Calculated properties

crystal; symmetry; system; theory; ¹³C Fermi contact term a [MHz]; b(¹³C) (where A∥ = a + 2b) [MHz]; integrated spin magnetization in the atom's Voronoi volume [electrons]
4H-SiC; -; platinum replacing silicon (Pt_Si), 4H polytype, charge +1, spin 1/2, on the hexagonal site of Si, about Cs symmetry, nucleus: C with 4 Si at 1.88 to 1.89 Å, 4.79 Å from the atom with the most spin; DD-PBE0 on HSE06 geometries; 10.6; 2.34; 0.022
cubic C; Fd3̄m; boron–carbon defect pair (B_C–Cᵢ), charge 0, spin 1/2, about Cs symmetry, nucleus: C with 3 C at 1.53 to 1.55 Å and 1 B at 1.57 Å, 2.29 Å from the atom with the most spin, mean of 2 alike; PBEsol on HSE06 geometries; 30.5; 3.69; 0.033